Calculated properties

With DD-RSH-CAM, we obtain for rhombohedral Sr<sub>2</sub>BiSbO<sub>6</sub> (No. 148) a calculated electronic band gap of 4.26 eV.